Simulation summary

According to r²SCAN + a Boltzmann size-effect model, HfAu3 [Pmmn] ((110) top surface, current in that plane and perpendicular to [001], single crystal with fully diffuse surfaces, with the a axis shorter than b) (remark: not checked against measurements; its bulk resistivity comes from a calculation that missed its lab check) has an electrical resistivity as a 5 nm thin film at 295 K of 27.5 μΩ·cm, an electrical resistivity as a 10 nm thin film at 295 K of 22.3 μΩ·cm and an electrical resistivity as a 20 nm thin film at 295 K of 19.6 μΩ·cm. At the r²SCAN + a Boltzmann size-effect model level, Ta3B4 [Immm, no. 71] (monocrystalline with (100) top facet, current flow along [010], zero surface specularity) (remark: not checked against measurements; its bulk resistivity comes from a calculation that missed its lab check) shows an electrical resistivity as a 5 nm thin film at 295 K of 25.0 μΩ·cm, an electrical resistivity as a 10 nm thin film at 295 K of 17.6 μΩ·cm and an electrical resistivity as a 20 nm thin film at 295 K of 13.7 μΩ·cm.